Computed values

PBEsol ΔSCF on r2SCAN+rVV10 geometries run on a-SiO₂ (4.1 OH/nm²), C atom (in C2H6NSi; bonded to 3 H and N) of the adsorbed product of the step O-SiH(NMe2)2* → O-SiH(NMeCH2)* + HNMe2 (earlier: SiH(NMe2)3 binds at O-H and loses NMe2 as HNMe2), areal coverage of 0.69 per square nanometer (remark: not checked against measurements; one small patch, and a learned potential made the glass; the surface is metastable, as it has a lower form; the product may have lower forms) finished: core-level C 1s binding-energy shift (relative to C bonded to 3 H and N in gaseous SiH(NMe2)3) = 0.25 eV
PBEsol ΔSCF on r2SCAN+rVV10 geometries run on bare Mo(110), C atom (in C11H13Hf; bonded to H, 2 C and Hf; one of 9 alike) of reacted HfCp2Me2 (split into C11H13Hf (on Mo) and CH3 (on Mo)), coverage 0.89 per nm² (remark: not checked against measurements; other products may be lower) finished: core-level C 1s binding-energy shift (relative to C bonded to H, 2 C and Hf in gaseous HfCp2Me2, after adding the adsorbate-free surface's work function) = -0.64 eV
PBEsol ΔSCF on r2SCAN+rVV10 geometries run on (2×2)-O/Ru(0001) (0.25 ML, hcp hollow), C atom (in CH3; bonded to 3 H, and to Ru of the surface; one of 2 alike) of reacted GaMe3 (split into CH3Ga (on Ru) and 2 × CH3 (on Ru)), areal coverage of 0.99 per square nanometer (remark: not checked against measurements; other products may be lower) finished: core-level C 1s binding-energy shift (relative to C bonded to 3 H and Ga in gaseous GaMe3, after adding the adsorbate-free surface's work function) = -1.79 eV
PBEsol ΔSCF on r2SCAN+rVV10 geometries run on monoclinic HfO₂ (-111) surface after fluorination (18.3 × 10¹⁴ F atoms/cm²), C atom (bonded to 2 H, C and S) of intact adsorbed EtSH, areal coverage of 0.76 per square nanometer (remark: not checked against measurements; the surface is metastable, as it has a lower form; a bond of the surface opens) finished: core-level C 1s binding-energy shift (relative to C bonded to 2 H, C and S in gaseous EtSH) = -0.09 eV
r2SCAN ΔSCF on r2SCAN+rVV10 geometries run on hydroxylated (0001) surface of α-Al₂O₃ with a bridging OH density of 15.3 nm⁻², C atom (bonded to H, O and 2 C) of intact adsorbed AlMe2(OiPr), areal coverage of 0.73 per square nanometer (remark: not checked against measurements) finished: core-level C 1s binding-energy shift (relative to C bonded to H, O and 2 C in gaseous AlMe2(OiPr)) = -1.37 eV, initial-state part of the C 1s shift (relative to C bonded to H, O and 2 C in gaseous AlMe2(OiPr)) = -0.59 eV, final-state (screening) part of the C 1s shift (relative to C bonded to H, O and 2 C in gaseous AlMe2(OiPr)) = -0.78 eV